Computed values

- BaCe2Si2S8 in Cc: r2SCAN+rVV10 other spins edge below the valence band top 1.20 eV, other spins edge above the conduction band bottom 0.77 eV
- Ac2CdRuO6 in P21/c: r2SCAN meta-GGA other spins edge below the valence band top 0.59 eV, other spins edge above the conduction band bottom 1.07 eV
- Bi17W3O33 in P1: r2SCAN+U other spins edge below the valence band top 0.24 eV, other spins edge above the conduction band bottom 0.01 eV
- Li3RhNp2Se6 in C2/m: r2SCAN meta-GGA other spins edge below the valence band top 1.07 eV, other spins edge above the conduction band bottom 0.16 eV
- K2NaVI6 in R-3: r2SCAN+U+rVV10 other spins edge below the valence band top 0.04 eV, other spins edge above the conduction band bottom 1.29 eV
- KYb(CO3)2 in C2/c: r2SCAN meta-GGA other spins edge below the valence band top 0.18 eV, other spins edge above the conduction band bottom 4.51 eV
- CeAgTeS in R-3m: r2SCAN+rVV10 other spins edge below the valence band top 0.93 eV, other spins edge above the conduction band bottom 0.50 eV
- CsZn2CrBr8 in R-3: r2SCAN+U+rVV10 other spins edge below the valence band top 0.00 eV, other spins edge above the conduction band bottom 1.41 eV
- CsTl2PuBr6 in P21/c: r2SCAN+U other spins edge below the valence band top 0.58 eV, other spins edge above the conduction band bottom 1.61 eV
- Li2CeYSe4 in P2/m: r2SCAN meta-GGA other spins edge below the valence band top 1.38 eV, other spins edge above the conduction band bottom 0.09 eV
- CaBi7Ti6O24 in P1: r2SCAN meta-GGA other spins edge below the valence band top 0.44 eV, other spins edge above the conduction band bottom 2.22 eV
- K3AcNp2Se6 in C2/m: r2SCAN+rVV10 other spins edge below the valence band top 1.64 eV, other spins edge above the conduction band bottom 0.32 eV